Relaxed structures from a DFT study of C on As's site at the Al core of the 90° Shockley partial in AlAs (F-43m)

They can include metastable forms and reference structures, such as a clean host or a free molecule. Learned potentials proposed many of the starting structures, and made any amorphous part.

The defect in the dipole's cell (Al288As287C, charge -1), relaxed in r2SCAN:
576
Lattice="19.6482 -19.728 0.0167 22.0094 19.728 -0.0284 0 0 16.0645" pbc="T T T"
As 15.686 -13.554 0.01
Al 18.018 -12.736 0.008
As 17.982 -10.271 0.007
As 10.987 -10.246 0.021
Al 20.309 -9.458 0.004
As 20.344 -6.992 0.005
As 27.231 -7.009 0.001
Al 22.662 -6.165 0.002
Al 29.539 -6.223 0.022
As 29.607 -3.751 0.018
As 36.281 -3.798 -0.007
As 22.795 -3.699 -0.001
Al 18.205 -2.87 -0.002
Al 3.821 -2.847 0.013
As 3.535 -0.403 0.007
As 35.481 2.837 0.009
As 21.195 2.876 -0.006
Al 16.672 3.746 -0.002
Al 23.523 3.718 -0.007
Al 37.812 3.711 -0.015
As 30.654 6.127 0.038
As 16.749 6.191 0.005
As 23.637 6.177 -0.001
Al 19.045 6.999 0
Al 25.966 7.001 0.004
Al 32.991 6.991 0.004
As 12.149 9.405 -0.011
As 19.067 9.453 0.006
As 26.003 9.464 0
Al 14.45 10.205 0.028
Al 21.368 10.288 -0.004
Al 28.328 10.304 0.01
As 21.33 12.747 -0.008
As 28.298 12.766 -0.006
Al 16.72 13.479 -0.002
Al 23.639 13.58 -0.012
As 23.517 16.035 -0.02
Al 18.89 16.83 -0.023
Al 30.639 3.645 0.099
As 14.429 12.656 0.074
Al 31.924 -3.02 0.23
Al 13.929 0.599 0.242
As 32.482 -0.61 0.743
Al 11.592 0.586 1.359
As 12.245 -3.566 1.848
As 34.786 -0.615 1.751
Al 12.184 -6.044 1.949
As 28.854 -0.473 1.943
Al 24.372 0.429 1.934
As 10.956 2.925 1.916
Al 6.493 3.704 1.926
Al 8.709 6.989 1.949
As 16.991 -16.843 2.01
Al 19.313 -16.023 2.009
As 19.183 -13.563 2.013
As 26.067 -13.561 1.979
Al 14.485 -12.753 2.019
Al 21.501 -12.757 2.003
As 14.477 -10.271 2.012
As 21.458 -10.291 2.007
As 28.336 -10.292 1.994
Al 23.762 -9.457 2.011
Al 30.649 -9.537 2.008
Al 9.824 -9.363 2.027
Al 16.817 -9.446 2.016
As 30.643 -7.098 2.015
As 16.856 -6.976 2.019
As 23.791 -6.997 2.009
As 9.825 -6.867 2.003
Al 19.196 -6.163 2.013
Al 26.1 -6.191 2.006
As 5.032 -3.669 2.029
As 19.331 -3.698 2.016
As 26.199 -3.725 2
Al 35.153 -3.049 2.018
Al 21.67 -2.863 2.003
Al 28.505 -2.935 2.017
Al 7.359 -2.772 2.042
Al 14.687 -2.814 1.982
As 22.022 -0.41 1.985
Al 4.658 0.39 2.046
Al 17.53 0.405 2.027
Al 39.356 0.433 1.958
As 4.223 2.842 2.001
As 17.763 2.866 2.005
As 24.696 2.88 1.991
Al 34.205 3.597 2.02
Al 20.064 3.703 2.007
Al 27.062 3.689 2.002
Al 13.22 3.783 1.966
As 34.152 6.094 2.002
As 13.291 6.222 2.003
As 20.176 6.163 2.008
As 27.144 6.159 2.008
Al 15.597 6.98 2.013
Al 22.484 7.002 2.008
Al 29.489 6.978 2.049
As 15.611 9.427 2.031
As 22.522 9.463 2.007
As 29.515 9.463 2.019
Al 17.906 10.251 2.014
Al 24.839 10.297 2.008
As 17.87 12.707 2.016
As 24.81 12.758 2.002
Al 20.162 13.551 2.001
Al 27.132 13.605 2.007
As 20.043 16.012 1.988
Al 22.335 16.856 1.983
As 22.034 19.313 1.957
Al 32.933 -6.314 2.122
As 15.253 -0.417 2.053
As 7.034 -0.329 2.066
As 31.769 2.789 2.154
As 32.894 -3.874 2.265
Al 31.085 0.417 2.476
As 11.791 -0.391 3.679
Al 11.195 -2.76 3.925
As 38.136 -0.419 3.911
Al 27.706 0.419 3.899
Al 35.755 0.423 3.886
Al 9.855 3.771 3.944
As 20.447 -16.857 4.025
Al 22.754 -16.037 4.022
As 15.683 -13.563 4.022
As 22.634 -13.578 4.019
Al 24.938 -12.768 4.005
Al 18.016 -12.742 4.019
As 10.987 -10.256 4.029
As 17.984 -10.279 4.019
As 24.889 -10.308 4.012
Al 20.309 -9.464 4.016
Al 27.189 -9.507 4.005
Al 13.317 -9.391 4.013
As 27.187 -7.063 4.014
As 20.346 -7 4.016
As 13.333 -6.903 3.99
Al 29.501 -6.346 4.023
Al 22.662 -6.169 4.015
Al 15.695 -6.119 4.024
Al 8.684 -5.986 4.032
As 29.494 -3.922 4.008
As 36.287 -3.772 4.048
As 15.798 -3.653 4.031
As 22.788 -3.706 4.01
As 8.707 -3.476 4.036
Al 3.799 -2.876 4.024
Al 18.181 -2.855 4.021
Al 25.106 -2.881 4.005
As 3.451 -0.428 4.019
As 25.404 -0.422 3.976
Al 1.138 0.417 3.996
Al 14.083 0.388 4.036
Al 20.914 0.42 4.025
As 28.216 2.844 4.032
As 14.317 2.862 3.962
As 21.208 2.874 4.011
As 35.459 2.866 4.008
As 7.555 3.005 3.986
Al 16.614 3.682 4.005
Al 23.536 3.712 4.003
Al 37.808 3.703 3.984
As 16.719 6.143 4.019
As 9.854 6.221 3.957
As 23.649 6.177 4.011
Al 12.15 7.004 4.006
Al 19.02 6.969 4.015
Al 25.978 7.008 4.014
Al 32.993 6.98 4.017
As 12.148 9.445 4.016
As 19.052 9.427 4.018
As 26.024 9.479 4.013
Al 14.462 10.201 4.046
Al 21.354 10.27 4.015
Al 28.356 10.332 4.022
As 21.315 12.729 4.01
As 28.362 12.814 4.009
Al 16.723 13.497 4.032
Al 23.622 13.561 4.006
As 23.498 16.016 3.995
Al 18.886 16.852 3.986
As 18.573 -0.412 4.075
Al 30.626 3.637 4.15
As 30.65 6.12 4.081
As 14.449 12.64 4.09
Al 8.038 0.599 4.204
Al 31.705 -3.046 4.268
As 31.195 -0.624 4.802
Al 10.341 0.594 5.368
As 28.881 -0.619 5.78
As 34.823 -0.476 5.929
Al 39.313 0.421 5.939
As 10.968 2.926 5.932
As 16.962 -16.852 6.026
Al 19.289 -16.029 6.031
As 19.171 -13.568 6.032
As 26.065 -13.541 6.036
Al 21.49 -12.755 6.031
Al 14.52 -12.716 6.032
As 21.448 -10.292 6.029
As 28.338 -10.284 6.016
As 14.492 -10.246 6.02
Al 23.758 -9.476 6.021
Al 30.647 -9.512 6.042
Al 9.83 -9.386 6.043
Al 16.83 -9.439 6.027
As 16.867 -6.976 6.021
As 23.778 -7.016 6.024
As 9.838 -6.898 6.04
Al 19.204 -6.165 6.024
Al 26.086 -6.223 6.024
Al 12.188 -6.053 6.023
As 26.16 -3.767 6.022
As 5.01 -3.699 6.026
As 19.339 -3.705 6.019
As 12.246 -3.569 6.022
Al 28.469 -3.041 6.005
Al 21.676 -2.868 6.02
Al 35.13 -2.944 6.038
Al 7.323 -2.797 6.031
As 22.036 -0.418 6.026
Al 24.354 0.44 6.004
As 4.216 2.865 6.026
As 17.742 2.863 6.018
As 24.68 2.889 6.019
Al 6.492 3.733 6.032
Al 13.254 3.716 5.979
Al 20.056 3.692 6.015
Al 27.033 3.71 6.019
As 13.286 6.172 6
As 20.171 6.155 6.022
As 27.134 6.173 6.029
As 34.198 6.175 6.027
Al 8.715 6.995 5.977
Al 15.587 6.964 6.029
Al 22.482 6.991 6.018
As 22.518 9.453 6.021
As 29.512 9.471 6.037
Al 17.905 10.234 6.028
Al 24.836 10.282 6.02
As 17.876 12.687 6.028
As 24.802 12.742 6.013
Al 20.159 13.553 6.016
Al 27.124 13.578 6.012
As 20.039 16.016 5.998
Al 22.332 16.856 6
As 22.011 19.315 5.974
As 30.643 -7.069 6.052
Al 32.944 -6.303 6.11
Al 14.658 -2.794 6.061
As 6.769 -0.395 6.099
Al 4.488 0.403 6.064
Al 17.371 0.414 6.072
Al 34.282 3.708 6.052
Al 29.477 6.995 6.066
As 15.607 9.414 6.052
As 32.912 -3.859 6.196
As 14.989 -0.348 6.184
As 31.95 2.84 6.174
Al 32.606 0.46 6.487
As 10.206 -0.406 7.675
Al 10.831 -2.78 7.939
Al 27.944 0.424 7.916
Al 35.978 0.403 7.895
Al 9.874 3.756 7.948
As 20.438 -16.859 8.042
As 15.685 -13.555 8.044
As 22.637 -13.572 8.041
Al 18.017 -12.737 8.045
Al 24.932 -12.727 8.039
As 17.982 -10.272 8.04
As 24.902 -10.269 8.034
Al 20.308 -9.459 8.04
Al 27.21 -9.47 8.027
Al 13.325 -9.416 8.034
As 20.343 -6.993 8.038
As 27.231 -7.01 8.035
As 13.363 -6.944 8.013
Al 22.662 -6.166 8.032
Al 15.715 -6.144 8.033
As 36.281 -3.796 8.026
As 15.846 -3.688 8.03
As 22.794 -3.699 8.03
Al 3.82 -2.866 8.046
Al 18.207 -2.871 8.033
Al 25.117 -2.867 8.023
As 18.576 -0.428 8.029
As 25.561 -0.418 7.953
As 38.284 -0.429 7.987
Al 1.116 0.411 8.049
Al 20.894 0.422 8.015
As 35.48 2.838 8.044
As 7.621 2.87 8.024
As 21.195 2.875 8.027
As 28.246 2.865 8.006
As 14.398 3.01 8.014
Al 23.523 3.716 8.026
Al 37.812 3.71 8.023
Al 16.68 3.752 8.03
As 9.85 6.203 7.981
As 16.752 6.196 8.039
As 23.636 6.174 8.032
Al 12.155 6.973 8.009
Al 19.047 7 8.033
Al 25.965 6.995 8.038
Al 32.991 6.992 8.04
As 12.154 9.416 8.021
As 19.066 9.453 8.039
As 26.001 9.457 8.034
Al 21.366 10.284 8.03
Al 28.329 10.29 8.046
As 21.324 12.743 8.025
As 28.301 12.751 8.029
Al 16.721 13.482 8.031
Al 23.633 13.571 8.023
As 23.514 16.027 8.01
Al 18.889 16.832 8.012
Al 22.744 -16.037 8.051
As 10.985 -10.245 8.063
Al 29.539 -6.224 8.055
Al 8.611 -6.107 8.056
As 29.608 -3.752 8.051
As 8.511 -3.657 8.056
As 3.447 -0.423 8.105
Al 7.92 0.394 8.119
Al 30.64 3.644 8.132
As 30.654 6.127 8.073
Al 14.455 10.211 8.06
As 14.431 12.661 8.106
Al 31.924 -3.02 8.263
Al 13.962 0.611 8.281
As 32.483 -0.609 8.775
Al 11.631 0.609 9.383
As 34.786 -0.615 9.785
As 12.246 -3.56 9.902
As 10.963 2.935 9.948
As 26.068 -13.562 10.032
As 14.477 -10.272 10.048
As 21.458 -10.291 10.046
As 28.336 -10.293 10.03
Al 23.762 -9.456 10.041
Al 30.649 -9.537 10.043
Al 16.817 -9.446 10.05
As 30.643 -7.098 10.049
As 23.791 -6.996 10.039
Al 19.196 -6.163 10.047
Al 26.1 -6.191 10.038
Al 12.185 -6.041 9.99
As 26.199 -3.725 10.032
Al 21.671 -2.863 10.036
Al 28.505 -2.935 10.049
Al 14.689 -2.814 10.021
As 28.855 -0.473 9.975
As 22.023 -0.41 10.019
Al 24.373 0.43 9.967
Al 39.357 0.433 10.015
As 4.225 2.843 10.032
As 17.763 2.867 10.039
As 24.697 2.881 10.024
Al 6.497 3.704 10.04
Al 20.064 3.703 10.04
Al 27.062 3.69 10.036
Al 13.226 3.791 10.001
As 34.152 6.094 10.038
As 13.292 6.228 10.036
As 20.177 6.163 10.042
As 27.144 6.16 10.043
Al 8.709 6.988 9.994
Al 15.599 6.983 10.047
Al 22.485 7.002 10.041
As 22.522 9.464 10.04
Al 17.907 10.252 10.048
Al 24.84 10.298 10.041
As 17.871 12.708 10.049
As 24.812 12.758 10.034
Al 20.162 13.552 10.036
Al 27.134 13.606 10.039
As 20.044 16.012 10.02
Al 22.335 16.857 10.018
As 22.036 19.314 10.048
As 16.991 -16.843 10.05
Al 19.313 -16.023 10.06
As 19.183 -13.564 10.051
Al 14.485 -12.754 10.054
Al 21.501 -12.757 10.057
Al 9.825 -9.361 10.078
As 16.857 -6.977 10.053
As 9.827 -6.863 10.081
As 5.032 -3.669 10.06
As 19.332 -3.699 10.051
Al 35.153 -3.049 10.051
Al 7.356 -2.768 10.105
As 15.251 -0.419 10.103
Al 4.662 0.392 10.099
Al 17.529 0.405 10.067
Al 34.205 3.597 10.055
Al 29.489 6.98 10.085
As 15.612 9.429 10.064
As 29.517 9.465 10.058
Al 32.933 -6.314 10.156
As 31.769 2.789 10.188
As 32.894 -3.874 10.298
As 7.036 -0.332 10.291
Al 31.085 0.416 10.508
As 11.738 -0.359 11.706
Al 27.706 0.42 11.931
Al 35.752 0.422 11.922
Al 24.931 -12.751 12.043
As 24.886 -10.295 12.045
Al 27.19 -9.506 12.041
Al 13.318 -9.388 12.048
As 27.187 -7.062 12.047
As 20.347 -6.999 12.049
As 13.335 -6.9 12.027
Al 22.662 -6.167 12.046
As 29.494 -3.922 12.041
As 22.789 -3.705 12.042
Al 25.106 -2.88 12.037
Al 11.149 -2.733 11.959
As 25.405 -0.422 12.008
As 38.129 -0.422 11.954
As 14.316 2.863 11.995
As 21.209 2.876 12.044
As 35.459 2.865 12.042
Al 9.828 3.725 11.989
Al 16.613 3.682 12.038
Al 23.537 3.716 12.036
Al 37.808 3.704 12.021
As 9.843 6.186 11.992
As 23.652 6.181 12.044
Al 12.137 6.989 12.04
Al 19.021 6.971 12.048
Al 25.98 7.016 12.048
As 12.143 9.433 12.049
As 26.028 9.489 12.047
Al 21.357 10.275 12.048
As 21.322 12.734 12.043
As 28.366 12.837 12.045
Al 23.63 13.572 12.04
As 23.504 16.026 12.024
Al 18.887 16.851 12.02
As 20.47 -16.858 12.064
Al 22.795 -16.074 12.095
As 15.683 -13.563 12.056
As 22.644 -13.602 12.061
Al 18.016 -12.742 12.056
As 10.99 -10.256 12.071
As 17.984 -10.279 12.053
Al 20.309 -9.463 12.052
Al 29.501 -6.346 12.056
Al 15.696 -6.119 12.059
Al 8.668 -5.913 12.096
As 36.287 -3.774 12.081
As 15.799 -3.653 12.068
As 8.66 -3.385 12.137
Al 3.801 -2.853 12.059
Al 18.181 -2.854 12.055
As 3.548 -0.406 12.122
As 18.574 -0.411 12.112
Al 1.21 0.42 12.068
Al 14.047 0.393 12.07
Al 20.915 0.421 12.059
As 28.216 2.845 12.065
As 7.547 2.894 12.068
As 16.719 6.144 12.052
As 30.651 6.121 12.115
Al 32.993 6.98 12.053
As 19.055 9.43 12.051
Al 14.457 10.195 12.079
Al 28.358 10.35 12.058
As 14.447 12.635 12.123
Al 16.721 13.494 12.065
Al 30.625 3.638 12.183
Al 31.705 -3.046 12.301
Al 7.83 0.434 12.657
As 31.193 -0.624 12.835
Al 10.292 0.577 13.441
As 28.88 -0.619 13.812
As 28.341 -10.287 14.049
As 12.23 -3.554 14.047
Al 28.468 -3.041 14.037
As 34.814 -0.478 13.96
Al 24.355 0.442 14.036
Al 39.325 0.423 13.97
As 10.97 2.905 13.967
Al 13.247 3.71 14.012
Al 20.055 3.695 14.048
As 13.282 6.166 14.033
Al 8.718 6.99 14.011
As 24.828 12.776 14.045
Al 20.162 13.555 14.048
Al 27.151 13.644 14.045
As 20.044 16.018 14.03
Al 22.338 16.859 14.032
As 22.026 19.315 14.007
As 16.971 -16.851 14.058
Al 19.302 -16.033 14.063
As 19.175 -13.57 14.065
As 26.063 -13.513 14.065
Al 21.497 -12.762 14.062
Al 14.519 -12.715 14.064
As 21.449 -10.297 14.061
As 14.494 -10.245 14.051
Al 23.754 -9.468 14.053
Al 30.647 -9.513 14.075
Al 9.826 -9.368 14.075
Al 16.831 -9.438 14.059
As 30.643 -7.071 14.085
As 16.87 -6.976 14.053
As 23.776 -7.01 14.057
As 9.831 -6.876 14.073
Al 32.943 -6.304 14.142
Al 19.205 -6.163 14.056
Al 26.086 -6.221 14.056
Al 12.182 -6.036 14.052
As 26.16 -3.765 14.054
As 19.34 -3.704 14.052
As 5.037 -3.623 14.059
Al 21.677 -2.867 14.053
Al 35.13 -2.945 14.07
Al 14.644 -2.792 14.091
Al 7.204 -2.362 14.087
As 22.039 -0.418 14.058
Al 4.919 0.243 14.107
Al 17.361 0.415 14.101
As 4.278 2.754 14.059
As 17.74 2.864 14.051
As 24.681 2.891 14.051
Al 27.033 3.713 14.051
Al 34.281 3.707 14.084
Al 6.486 3.769 14.054
As 20.175 6.16 14.054
As 27.135 6.177 14.061
As 34.199 6.172 14.059
Al 15.583 6.961 14.062
Al 22.487 7 14.051
Al 29.477 7.002 14.098
As 15.606 9.411 14.084
As 22.529 9.466 14.053
As 29.512 9.48 14.069
Al 17.904 10.234 14.06
Al 24.847 10.308 14.052
As 17.878 12.687 14.061
As 32.912 -3.861 14.229
C 6.779 -0.406 14.162
As 14.974 -0.346 14.211
As 31.948 2.84 14.206
Al 32.601 0.459 14.52
As 10.149 -0.408 15.73
Al 7.738 0.257 15.781
Al 27.944 0.424 15.948
Al 35.973 0.402 15.921
Al 22.783 -16.072 16.042
As 13.363 -6.942 16.038
As 8.455 -3.585 16.017
Al 10.797 -2.767 15.958
As 25.562 -0.417 15.985
As 38.276 -0.432 16.006
Al 1.184 0.416 16.045
Al 20.894 0.422 16.044
As 7.6 2.798 15.999
As 28.246 2.865 16.037
As 14.389 2.998 16.046
Al 9.843 3.713 15.971
As 9.842 6.172 16.012
Al 12.144 6.958 16.042
As 20.46 -16.859 16.067
As 22.647 -13.595 16.063
Al 24.926 -12.712 16.063
As 24.899 -10.258 16.065
Al 27.21 -9.468 16.056
Al 13.326 -9.413 16.063
Al 15.714 -6.142 16.063
Al 8.586 -6.042 16.061
As 15.844 -3.686 16.056
Al 25.117 -2.866 16.056
As 18.576 -0.427 16.054
